DFT results

| formula | system | functional | remark | ⁷¹Ga quadrupolar coupling constant C_Q [MHz] |
|---|---|---|---|---|
| amorphous In-Ga-O with In:Ga = 3:1 | Ga atom (bonded to 5 O at 1.86 to 2.17 Å), pristine, quenched model 8 | r2SCAN with semicore states | such values missed their lab check; a learned potential made the glass | 18.3 |